bcc W(110)/W(110) interface with 7 × 10¹⁴ N atoms/cm² between the two sides, sequence from the lowest layer up, close-packed atomic rows parallel to each other by r2SCAN (remark: an idealized interface) -> net Bader charge per area of the N -11.4 e/nm²
Ru(0001)/N/Ru(0001) sandwich (hcp Ru, 12.3 N atoms per nm²), sequence from the lowest layer up, close-packed atomic rows parallel to each other by r2SCAN (remark: an idealized interface) -> net Bader charge per area of the N -12.4 e/nm²